First-principles data

With GGA-PBEsol, we obtain for MgTiSe3 (magnesium titanium selenide) in R-3 a bulk modulus of 64 GPa.